| Compound | Symmetry | Functional | Result |
|---|---|---|---|
| Ba4Co3NbO12 | P1, No. 1 | r2SCAN+U | Ba-projected mean phonon frequency 107 cm-1; Co-projected mean phonon frequency 335 cm-1; Nb-projected mean phonon frequency 252 cm-1; O-projected mean phonon frequency 414 cm-1 |
| Bi3ScO6 | R-3, No. 148 | r2SCAN | Bi-projected mean phonon frequency 103 cm-1; Sc-projected mean phonon frequency 269 cm-1; O-projected mean phonon frequency 338 cm-1 |